First-principles data

Li₁₁Cu₇Sb₂ (P3̄m1) by r2SCAN → mass density 4.12 g/cm³, E_hull (compound itself excluded from the hull) 22 meV per atom, cohesion energy 2.78 eV/atom, density of states at the Fermi level 0.19 per eV per atom
LiNiZn₂ (Fm3̄m) by r2SCAN → mass density 6.70 g/cm³, E_hull (compound itself excluded from the hull) 2 meV per atom, cohesion energy 2.52 eV/atom, density of states at the Fermi level 0.37 per eV per atom
Ge₂OF₂ (P1̄) by r²SCAN+rVV10 → mass density 4.18 g/cm³, cohesion energy 4.38 eV/atom
YTiGe (P4/nmm) by r2SCAN → mass density 5.50 g/cm³, E_hull (compound itself excluded from the hull) -51 meV per atom, cohesion energy 5.04 eV/atom, density of states at the Fermi level 0.37 per eV per atom